| crystal | symmetry | case | theory | remark | result |
|---|---|---|---|---|---|
| m-HfO2 | - | vacancy–silicon complex (VO–SiHf), charge -1, spin 1/2, on the O site with 3 Hf at a mean 2.08 Å, about C1 symmetry, nucleus: O with 1 Si at 1.70 Å and 2 Hf at 2.08 to 2.19 Å, 1.7 Å from the atom with the most spin | PBEsol on HSE06 geometries | - | isotropic hyperfine parameter a for ¹⁷O -25.8 MHz; anisotropic ¹⁷O hyperfine coupling constant b (A∥ = a + 2b) -5.83 MHz; ¹⁷O NQCC -2.83 MHz; net unpaired spin inside the atomic Voronoi polyhedron 0.041 electrons |
| wurtzite ZnO | - | vacancy–nitrogen complex (VZn–NO), charge -2, spin 1/2, about Cs symmetry, nucleus: O with 3 Zn at 1.88 to 1.89 Å, 3.6 Å from the atom with the most spin, mean of 2 alike | HSE | - | isotropic hyperfine parameter a for ¹⁷O -1.44 MHz; anisotropic ¹⁷O hyperfine coupling constant b (A∥ = a + 2b) -0.80 MHz; ¹⁷O NQCC 4.34 MHz; quadrupole asymmetry parameter 0.00; net unpaired spin inside the atomic Voronoi polyhedron 0.004 electrons; integrated p spin density inside the atomic PAW sphere 0.003 electrons |
| baddeleyite (ZrO2) | - | substitutional fluorine impurity at the oxygen site (FO), charge 0, spin 1/2, on the O site with 3 Zr at a mean 2.09 Å, about C1 symmetry, nucleus: O with 4 Zr at 2.14 to 2.29 Å, 2.14 Å from the atom with the most spin | DD-PBE0 on HSE06 geometries | - | isotropic hyperfine parameter a for ¹⁷O 0.41 MHz; anisotropic ¹⁷O hyperfine coupling constant b (A∥ = a + 2b) -6.36 MHz; ¹⁷O NQCC 0.39 MHz; net unpaired spin inside the atomic Voronoi polyhedron 0.074 electrons |
| bixbyite In2O3 | Ia-3 | Ga on In's site next to a vacancy of In, charge 0, spin 1/2, on the In site with 6 O at a mean 2.19 Å and the In site with 6 O at a mean 2.19 Å, about C1 symmetry, nucleus: O with 1 O at 1.31 Å and 2 In at 2.45 to 2.49 Å, with the most spin | r²SCAN on HSE06 geometries | in a test radical the isotropic part was over 25% off the all-electron value | isotropic hyperfine parameter a for ¹⁷O -74.2 MHz; anisotropic ¹⁷O hyperfine coupling constant b (A∥ = a + 2b) -84.4 MHz |
| alpha-Al2O3 | No. 167 | substitutional magnesium impurity at the aluminum site (MgAl), charge 0, spin 1/2, about C1 symmetry, nucleus: O with 3 Al at 1.87 to 2.05 Å and 1 Mg at 2.34 Å, with the most spin | HSE | - | isotropic hyperfine parameter a for ¹⁷O -49.6 MHz; anisotropic ¹⁷O hyperfine coupling constant b (A∥ = a + 2b) -109 MHz; ¹⁷O NQCC -11.9 MHz; quadrupole asymmetry parameter 0.22; net unpaired spin inside the atomic Voronoi polyhedron 0.698 electrons; site-projected net spin of s character (PAW sphere) 0.011 electrons |
| ZnGaInO4 | No. 10 | fluorine–fluorine complex (F_i–F_i), Ga and Zn ordered in rows, charge -1, spin 1/2, about Cs symmetry, nucleus: O with 1 Ga at 1.97 Å and 3 In at 2.15 to 2.24 Å, 2.48 Å from the atom with the most spin, mean of 2 alike | DD-PBE0 on HSE06 geometries | this charge is never the stable one | isotropic hyperfine parameter a for ¹⁷O -9.56 MHz; anisotropic ¹⁷O hyperfine coupling constant b (A∥ = a + 2b) -7.43 MHz; ¹⁷O NQCC -1.20 MHz; net unpaired spin inside the atomic Voronoi polyhedron 0.039 electrons |
| zircon-type HfSiO4 | - | antisite silicon on the hafnium sublattice (SiHf), charge +1, spin 1/2, about C1 symmetry, nucleus: O with 1 Si at 1.67 Å and 1 Hf at 2.15 Å, with the most spin | DD-PBE0 on HSE06 geometries | a lower, rearranged state exists | isotropic hyperfine parameter a for ¹⁷O -52.5 MHz; anisotropic ¹⁷O hyperfine coupling constant b (A∥ = a + 2b) -119 MHz; ¹⁷O NQCC -13.2 MHz; net unpaired spin inside the atomic Voronoi polyhedron 0.766 electrons |
| beta-Ga2O3 | - | oxygen–oxygen complex (O_i–O_i), charge +1, spin 1/2, about C1 symmetry, nucleus: O with 1 O at 1.31 Å and 2 Ga at 2.03 to 2.08 Å, 1.31 Å from the atom with the most spin | DD-PBE0 on HSE06 geometries | this charge is never the stable one | isotropic hyperfine parameter a for ¹⁷O -43.5 MHz; anisotropic ¹⁷O hyperfine coupling constant b (A∥ = a + 2b) -73.4 MHz; ¹⁷O NQCC -13.1 MHz; net unpaired spin inside the atomic Voronoi polyhedron 0.397 electrons |
| alpha-quartz SiO2 | - | tin–carbon complex (SnSi–CSi), charge +1, spin 1/2, about C1 symmetry, nucleus: O with 1 Si at 1.67 Å, with the most spin | DD-PBE0 on HSE06 geometries | - | isotropic hyperfine parameter a for ¹⁷O -50.7 MHz; anisotropic ¹⁷O hyperfine coupling constant b (A∥ = a + 2b) -137 MHz; ¹⁷O NQCC -16.2 MHz; net unpaired spin inside the atomic Voronoi polyhedron 0.953 electrons |
| rutile TiO2 | - | oxygen vacancy defect (VO), charge +1, spin 1/2, about Cs symmetry, nucleus: O with 3 Ti at 1.75 to 2.03 Å, 2.03 Å from the atom with the most spin | DD-PBE0 on HSE06 geometries | the defect's images may have set the spin's place; its structure isn't quite that of the measured centre | isotropic hyperfine parameter a for ¹⁷O 5.23 MHz; anisotropic ¹⁷O hyperfine coupling constant b (A∥ = a + 2b) -2.12 MHz; ¹⁷O NQCC 1.27 MHz; net unpaired spin inside the atomic Voronoi polyhedron 0.012 electrons |
| MgO | No. 225 | substitutional boron impurity at the magnesium site (BMg), charge 0, spin 1/2, about C3v symmetry, nucleus: O with 6 Mg at 2.04 to 2.13 Å, 4.18 Å from the atom with the most spin, mean of 6 alike | r²SCAN on HSE06 geometries | in a test radical the isotropic part was over 25% off the all-electron value | isotropic hyperfine parameter a for ¹⁷O -6.29 MHz; anisotropic ¹⁷O hyperfine coupling constant b (A∥ = a + 2b) -0.36 MHz |
| rutile SnO2 | - | substitutional nitrogen impurity at the oxygen site (NO), charge +3, spin 1, about C1 symmetry, nucleus: O with 1 N at 1.27 Å and 2 Sn at 2.30 to 2.31 Å, 1.27 Å from the atom with the most spin | r²SCAN on HSE06 geometries | this charge is never the stable one; in a test radical the isotropic part was over 25% off the all-electron value | isotropic hyperfine parameter a for ¹⁷O -30.8 MHz; anisotropic ¹⁷O hyperfine coupling constant b (A∥ = a + 2b) 19.7 MHz |